hexagonal ordered Ta0.5Nb0.5N [P-6, no. 174], C replacing N, 1 in 18 by PBEsol => substitution energy 1.68 eV
tetragonal ordered Hf0.5Zr0.5O2 [P-4m2, no. 115], Ti replacing Zr, 1 in 4 by PBEsol => substitution energy 1.35 eV